First-principles data

We ran GGA-PBE on Fe4SbP [P4mm] (on the lattice of Fe4AsP) and found that its magnetic moment is 0.00 μ_B/atom. When MnP-type PdSn (+2% biaxial strain in the (100) plane, other dimensions held) is calculated with r²SCAN, the mean nearest-neighbor separation is 2.690 Å, the minimum first-shell distance around Pd is 2.690 Å and the maximum first-shell bond length around palladium is 3.274 Å.